Computed values

Formula, Space group, Case, Method, Remark, Result
"hydroxylated α-Al2O3(0001), with 15.3 bridging OH per nm²", -, "reaction O-Al(iBu)2* + H2O → O-Al(iBu)(OH)* + isobutane (co-reactant's ligand exchange; following O-H* + Al(iBu)3 → O-Al(iBu)2* + isobutane; the grafted Al is bonded to one O and one OH of the surface), 1.37 nm² cell", rev-vdW-DF2//r²SCAN+rVV10, r2SCAN+rVV10 missed its lab check on barriers, activation barrier (from the adsorbed state) 0.81 eV; transition-state energy (relative to the separated reactants) 0.13 eV; reverse barrier (from the adsorbed products) 2.21 eV
"AlN(10-10) terminated by one OH per top Al and one H per top N, after OH→Br substitution of 6.5 per nm²", -, "reaction OH(surface) + 1/2 Br2(g) → Br(surface) + 1/2 O2(g) + 1/2 H2(g), 0.93 nm² cell", HSE06//r²SCAN+rVV10, not checked against measurements; the starting surface has a lower form, mean reaction energy (from zero up to this coverage) 2.25 eV
an adlayer of atomic Zr on Al-terminated D023-ZrAl3(110), -, 1.47 nm² cell, rev-vdW-DF2, -, work function (13.6 per nm²) 3.49 eV; mean Bader charge per adsorbate (13.6 per nm²) 0.22 e; work function (16.3 per nm²) 3.58 eV; mean Bader charge per adsorbate (16.3 per nm²) 0.16 e
sixfold-coordinated site on GaF3(01-12), -, "reaction Ga(HCOO)* + 2 F* → Ga vacancy + GaF2(HCOO)(g) at a top Ga atom (originally bonded to 6 F), 2.01 nm² cell", ωB97M-V//r²SCAN+rVV10, not checked against measurements; a state may be metastable, desorption energy of the etch product 5.09 eV
zinc-blende GaAs, F-43m, "interstitial Ta, charge +2, 3 unpaired electrons, no free-carrier scattering, 1e20 defects/cm³", PBEsol (partly with r²SCAN force constants) + T-matrix and Boltzmann transport, the same calculation in r2SCAN missed its lab check on dopants that give free carriers; the defect's scattering is probably a little low; leaves out scattering by the defect's spin or reorientation, mean phonon-defect scattering rate from the force-constant change alone (0.5 THz) 0.021 ns⁻¹; mean phonon-defect scattering rate from the force-constant change alone (1 THz) 0.45 ns⁻¹; mean phonon-defect scattering rate from the force-constant change alone (1.5 THz) 12 ns⁻¹; mean phonon-defect scattering rate from the force-constant change alone (2 THz) 77 ns⁻¹; mean phonon-defect scattering rate from the force-constant change alone (3 THz) 88 ns⁻¹; mean phonon-defect scattering rate from the force-constant change alone (4 THz) 190 ns⁻¹
HCOO(ads) on Ru(0001) precovered with cyclopentadienyl (Cp) groups at 1.3 per nm², -, 1.59 nm² cell, optB88-vdW//rev-vdW-DF2, the same calculation in rev-vdW-DF2 missed its lab check on clean surfaces; the clean surface's cell may differ in width, change in adsorption energy from the clean surface (positive if weaker) -0.18 eV
hexagonal GaN, -, "V_Ga-Mn_Ga pair, charge +2, spin 5/2, about Cs symmetry, nucleus: Ga with 4 N at 1.93 to 1.95 Å, 6.11 Å from the atom with the most spin, mean of 2 alike", r²SCAN on HSE06 geometries, a state with opposed spins is lower; the ground state is unsure; the isotropic part lacks core polarization; in a test radical the isotropic part was over 25% off the all-electron value, isotropic ⁶⁹Ga hyperfine coupling a -21.1 MHz; axial ⁶⁹Ga hyperfine coupling b (A∥ = a + 2b) -0.18 MHz
AlIr, "Pm-3m, no. 221", "vanadium diffusion by exchange with a vacancy, on Ir's site, paired with a vacancy of Ir", PBEsol on r²SCAN geometries, not checked against measurements; an upper bound; activation energies built on it missed their lab check, migration barrier (in all three dimensions) 4.91 eV; top of the highest hop in which the guest moves (above the lowest guest-vacancy pair) 3.17 eV
α-cristobalite SiO2(101) with 4.9 single silanols per nm², -, "reaction O-H* + InMe2(dmp) → O-InMe(dmp)* + CH4 (first ligand exchange; dmp = 3-dimethylaminopropyl), 1.63 nm² cell", RPBE//r²SCAN+rVV10, not checked against measurements, "adsorption energy before reaction (negative if bound) 0.21 eV; reaction energy (from the separated reactants to the separated products) -1.11 eV; reaction energy (from the separated reactants to the separated products, at the best site found) -1.02 eV; reaction energy (from the separated reactants to the adsorbed products, before desorption) -0.50 eV"
adjacent substitutional niobium (on the tungsten site) and phosphorus (on the selenium site) in free-standing monolayer 2H-WSe2, -, -, DFT-HSE06, "such sites, shapes and spins missed their lab check", "distance from the Nb atom to its nearest neighbour, P (charge 0) 2.43 Å; Bader charge of the Nb atom (charge 0) 1.48 e; distance from the P atom to its nearest neighbour, W (charge 0) 2.38 Å; Bader charge of the P atom (charge 0) -0.64 e; net spin moment (charge -1) 1 μB; distance from the Nb atom to its nearest neighbour, P (charge -1) 2.45 Å"
dissociation of adsorbed CH3OH into adsorbed CH3 and OH on Rh(211) with 1.7 cyclopentadienyl (Cp) per nm² already adsorbed, -, 1.78 nm² cell, rev-vdW-DF2, "the layer rearranges into a higher form than its reference, and a lower one may exist; the search may have missed a lower arrangement of the layer", C-O distance in the transition state (breaking bond) 2.05 Å; magnitude of the transition state's imaginary frequency (rigid slab) 559 cm-1; net Bader charge on the adsorbate in the transition state -0.21 e; zero-point correction to the forward barrier -0.14 eV
bare (110)-oriented In0.5Ga0.5As substrate, -, "etch step *AsH2 + *AsH → *As + AsH3(g) (AsH3 forming from AsH2 and a neighbouring AsH; once the site has reacted with 3 HCl), 1.46 nm² cell", rev-vdW-DF2//r²SCAN+rVV10, not checked against measurements; the alloy is an ordered stand-in; the initial surface may have a lower form; the product's form varies between like surfaces, "reaction energy (to the adsorbed products, before desorption) 0.57 eV"
single Ni adatom at a triangular-microfacet step edge (B step) on the (111) face of Cu, -, -, DFT-PBEsol, the same calculation in r2SCAN+rVV10 missed its lab check on barriers, "hopping barrier on the upper terrace 0.051 eV; hopping barrier along the step's foot 0.392 eV; barrier for descending the step by a hop, from its upper edge 0.771 eV; Ehrlich-Schwoebel barrier by a hop (descent saddle less terrace saddle) 0.718 eV; barrier for descending the step by exchange, from its upper edge 0.095 eV; Ehrlich-Schwoebel barrier by exchange (descent saddle less terrace saddle) 0.042 eV"
interstitial Mo in amorphous As2Se3, -, mean over cells' lowest sites, r²SCAN+rVV10 on r²SCAN geometries, not checked against measurements; a learned potential made the glass; the guest binds to a flaw of the glass in some cells, transition level above valence band (+2/+1) 0.32 eV; transition level above valence band (+1/0) 0.73 eV
a parallel bilayer of GaS sliding from AbbA BccB to AbbA CaaC stacking, -, "under a vertical pressure of 4 GPa, sites lettered from the bottom, anions in capitals", DFT (LDA), not checked against measurements, lattice constant (fixed at the lone layer's) 3.532 Å; change in the electrostatic potential step (vacuum above minus below) 99.7 mV; switchable 2D polarization (half the magnitude of the change in the vertical dipole per area) 0.442 pC/m; sliding barrier 45.78 meV per unit cell; sliding barrier per area 4.237 meV/Å²; peak interlayer shear stress 1042 MPa
h-BN, "P6_3/mmc, no. 194", "C_B, net spin 0 μB at charge +1 and 1 μB at charge 0", DFT-HSE06, such energies were too low in their lab check, vertical emission energy if radiative (electron capture at charge +1) 1.49 eV; vertical photoionization energy (electron release from charge 0) 2.50 eV; vertical emission energy if radiative (hole capture at charge 0) 3.04 eV; vertical photoionization energy (hole release from charge +1) 4.05 eV
monoclinic Ga2O3, -, "Na_Ga, on the Ga site with 6 O neighbours at a mean 2.00 Å, net spin 0 μB at charge 0 and 1 μB at charge -1", DFT-HSE06, a lower electronic state was found; from an extrapolated curve; such values missed their lab check, "relaxation energy (charge -1, from the geometry of charge 0) 4.38 eV"
adsorbed AlClF2 on Al/Ru-terminated RuAl(110), -, -, optB88-vdW//rev-vdW-DF2, "the same calculation in rev-vdW-DF2 missed its lab check on binding energies; some starts fell apart, so it may be short-lived", harmonic free energy of adsorption at 10 Pa (200 °C) -0.74 eV; harmonic free energy of adsorption at 10 Pa (300 °C) -0.49 eV; harmonic free energy of adsorption at 10 Pa (400 °C) -0.24 eV
adsorbed MoF5 reacting with adsorbed Si to give adsorbed MoF4 plus adsorbed SiF on the Si-terminated (110) surface of Mo3Si precovered with 8.9 Si per nm², -, 1.35 nm² cell, optB88-vdW//rev-vdW-DF2, "the same calculation in rev-vdW-DF2 missed its lab check on clean surfaces' barriers; the clean surface's value is doubtful; only an estimate, as no saddle converged", "energy of the transition state less that on the clean surface, both relative to the gas 0.98 eV"
adsorbate-free β-Si3N4(0001), -, "B atom (in B2H5; bonded to 3 H and B, and to N of the surface; B-B 1.85 Å, B-surface N 1.54 Å) of reacted B2H6 (split into B2H5 (on N and Si) and H (on Si)), coverage 0.67 per nm²", HSE06 ΔSCF on r²SCAN+rVV10 geometries, "its lab check passed, but had no case like this; the surface is metastable, as it has a lower form; other products may be lower", "core-level B 1s binding energy (from the vacuum level of the adsorbate-free surface, calibrated to one measured line) 196.50 eV"
Ir, "Fm-3m, no. 225", "random distribution of Sb on the Ir sublattice, 12.0 per 100 lattice sites", DFT-PBEsol, -, typical distance from Sb to the nearest Sb 3.07 Å; typical distance from Sb to the nearest Ir 2.67 Å; typical distance from Ir to the nearest Ir 2.68 Å
a-Ga-Zn-O (cation ratio Ga:Zn = 2:1), -, "O atom (bonded to 1 Ga and 2 Zn; 2.79 Å from the defect) at interstitial H (charge -1; as a hydroxyl; nearest metals Zn at 2.3 Å, Ga at 2.5 Å, Ga at 3.1 Å, Zn at 3.4 Å and Ga at 3.4 Å)", HSE06 on r²SCAN geometries, such values missed their lab check; a learned potential made the glass; metals trap two of the electrons, quadrupole coupling C_Q of ¹⁷O 6.15 MHz
Ta2N, P-3m1, "free-standing 0.46 nm diameter [0001] nanowire, 6 atoms per repeat, as Ta4N2", DFT-r2SCAN, "magnetic here, unlike the bulk, perhaps spuriously; another spin state competes", largest atomic magnetic moment 0.10 μB; lowest atomic magnetic moment (negative if opposed to the largest) -0.02 μB; net sum of the atomic magnetic moments (per 6-atom cell) 0.19 μB
dimerized silicon (100)-(2×1) with one Si–H bond per dimer atom, -, "reaction Si-H* + BMe3 → Si-BMe2* + CH4 (ligand exchange on a hydrogen-ended surface), 1.18 nm² cell", r²SCAN+rVV10, "its k-points omit Γ, so the gap may be too wide", "highest occupied level of the slab (before the step, relative to vacuum) -5.25 eV; lowest unoccupied level of the slab (before the step, relative to vacuum) -3.56 eV; highest occupied level of the slab (after the step, with any gaseous product gone, relative to vacuum) -4.99 eV"